Na₄Ac₃ScS₈ (R3̄m, #166) by r2SCAN+rVV10 -> electrons per atom (filled shells, Sc 3d) 1.5, electrons per atom (filled shells, Ac 6d) 1.8, electrons per atom (filled shells, Ac 5f) 0.5, band centre from the valence band top (filled shells, Ac 5f) -1.94 eV, electrons per atom (filled shells, S 3p) 4.8, band centre from the valence band top (filled shells, S 3p) -1.16 eV